First-principles data

## the reaction CH3CH2I* → C2H5* + I* on Mo(110) precovered with 2.3 acac per nm², 1.75 nm² cell, acac: acetylacetonate
r2SCAN+rVV10//rev-vdW-DF2 results
remark: the same calculation in rev-vdW-DF2 missed its lab check on clean surfaces' barriers; the layer rearranges into a higher form than its reference, and a lower one may exist; the layer has a lower arrangement that the search missed
E_a,rev (from separately adsorbed products): 3.07 eV